1. (010) YZn surface (No. 63): DFT (r2SCAN) surface energy 0.9 J/m²
2. (110) Rb2AgSbO4 surface (No. 123): DFT (r2SCAN) surface energy 0.6 J/m²
3. (011) ordered Cs2Ba0.5Ca0.5H4 surface (No. 65): DFT (r2SCAN) surface energy 0.2 J/m²
4. FeCo3Al4 (Im-3m), (310) surface, no spin: DFT (r2SCAN) surface energy 3.1 J/m²
5. (110) Cs3BiS3 surface (No. 198): DFT (r2SCAN) surface energy 0.2 J/m²
6. (21-30) ThCo5 surface (No. 191): DFT (r2SCAN) surface energy 1.8 J/m²
7. Nb2FeNiSi2 (Pmc21), (120) surface: DFT (r2SCAN) surface energy 2.6 J/m²
8. (100) Ti8OsSi15O48 surface (No. 1): DFT (r2SCAN) (remark: may be polar) surface energy 0.7 J/m²